spinel CrCuS4Ti (Imma, #74) (+0.5% biaxial strain in the (100) plane) was studied in DFT-r2SCAN, where its density of states within about 0.4 eV of the Fermi energy equals 0.156 states/eV per atom, its DOS spin polarization near EF equals 20.62 %, its maximum local spin moment equals 2.986 μ_B, its strain energy equals 0.428 meV atom⁻¹ and its half-trace of the in-plane stress tensor (compression negative) equals 0.899 GPa.
trigonal ordered Mo2Se0.5S0.5 (P3m1, #156) (on the lattice of Bi4SeS) was studied in r²SCAN+rVV10, where its density of states within about 0.4 eV of the Fermi energy equals 0.716 states/eV per atom.
tetragonal BaMnZn2 (P4/mmm, #123) (spins ferromagnetic) was studied in DFT-PBEsol, where its density of states within about 0.4 eV of the Fermi energy equals 0.657 states/eV per atom, its DOS spin polarization near EF equals -15.80 % and its maximum local spin moment equals 3.483 μ_B.
AsP2 (C2/m) was studied in PBE+D3(BJ), where its density of states within about 0.4 eV of the Fermi energy equals 0.358 states/eV per atom and its total energy with respect to the P21/m structure equals -71.98 meV atom⁻¹.
Within DFT-r2SCAN, orthorhombic Al12NbTaTi2 (Pmmm, #47) is found to have a density of states within about 0.4 eV of the Fermi energy of 0.285 states/eV per atom.
Within DFT-PBEsol, orthorhombic HfNb3O8 (C222, #21) (on the lattice of Nb3TiO8) is found to have a density of states within about 0.4 eV of the Fermi energy of 0.329 states/eV per atom.
Within DFT-PBEsol, trigonal Cr5FeSe3Te3 (P3m1, #156) (-0.5% biaxial strain in the (0001) plane) is found to have a density of states within about 0.4 eV of the Fermi energy of 0.743 states/eV per atom, a DOS spin polarization near EF of 20.77 %, a maximum local spin moment of 3.191 μ_B, a strain energy of 0.391 meV atom⁻¹ and a half-trace of the in-plane stress tensor (compression negative) of -0.586 GPa.
simple cubic elemental tin was studied in DFT-PBE (remark: doubtful), where its density of states within about 0.4 eV of the Fermi energy equals 0.577 states/eV per atom.
Within DFT-PBEsol, Zr3W3C5 (Cm) is found to have a density of states within about 0.4 eV of the Fermi energy of 0.363 states/eV per atom.
Pt2Pd2GeSi (Cm) (+1.2% uniaxial strain along [010]) was studied in DFT-r2SCAN, where its density of states within about 0.4 eV of the Fermi energy equals 0.327 states/eV per atom, its strain energy equals 0.832 meV atom⁻¹ and its stress along the uniaxial loading direction (positive for tension) equals 1.185 GPa.
Within DFT (LDA), trigonal NbS7SeW3 (P3m1, #156) is found to have a density of states within about 0.4 eV of the Fermi energy of 0.191 states/eV per atom.
monoclinic Hf5N8Nb3 (P2/m, #10) (-1.5% uniaxial strain along [100]) was studied in DFT-PBEsol, where its density of states within about 0.4 eV of the Fermi energy equals 0.323 states/eV per atom.